DFT results

free-standing (101) slab of polar orthorhombic (Pca21) HfO$_{2}$ with 8 cation layers, polar axis c, with 1 × (O replaced by 2 F) on each face per 36 Å² cell by one-shot HSE06 on r2SCAN+rVV10 orbitals and geometries (remark: not checked against measurements; includes the effect of the field from its faces' net charge; it may have no barrier to the lower form; only metastable) -> excess energy normalised to surface area, averaged over both sides, taking the crystal and free HF and H$_{2}$O at 0 K as zero 0.503 J/m2, E$_{form}$ referenced to monoclinic P21/c bulk and free molecular HF and H$_{2}$O at 0 K 214.8 meV per cation, substitution energy per O replaced with 2 F, relative to the clean slab, with HF as reactant and H$_{2}$O as by-product (negative if exothermic) -3.244 eV
free-standing (001) slab of polar orthorhombic (Pca21) ZrO$_{2}$ with 6 cation layers, polar axis c, with 1 NH3 taken up on each face per 27 Å² cell, faces named by its polarization as cut by r2SCAN+rVV10 (remark: not checked against measurements; the film left that phase as it relaxed, and what it became depends on the search) -> surface excess energy per unit area relative to the parent crystal and gaseous NH$_{3}$ at 0 K, averaged over both sides 1.049 J/m2, relative energy ΔE taking the bulk m-phase (P21/c) and isolated NH$_{3}$ at 0 K as zero 326.2 meV per cation